Calculated properties

crystal, symmetry, method, static dielectric constant
AgAlI4, Cmcm, r2SCAN+rVV10, 8.3
Sr2LuNbO6, "P21/c, #14", r2SCAN, 31.5
HgAsS3, "P-1, #2", r2SCAN+rVV10, 25.0
RbNaZnTe2, Cmc21, r2SCAN+rVV10, 7.6
lead bromochloride, "Pnma, #62", r2SCAN+rVV10, 45.8
lead fluoroiodide, "P4/nmm, #129", HSE06+D3, 45.5
Pb2CuIn3S7, "Cm, #8", r2SCAN, 38.2
NaZnP, "P213, #198", r2SCAN+rVV10, 12.5
silver metavanadate, "R3c, #161", r2SCAN+rVV10, 18.3
ThZnPN, P4/nmm, r2SCAN, 34.1
CsSbO(OH)4, "I222, #23", HSE06, 8.3
Li2Si6O13, "P-1, #2", r2SCAN+rVV10, 4.1
Ag3AuS2, I4132, r2SCAN, 20.6
MgBAsO4, "Pnma, #62", HSE06, 7.0
Pb2SnBrF5, "Cm, #8", r2SCAN+rVV10, 41.7
ScAl3C2O2, "R-3m, #166", r2SCAN, 19.1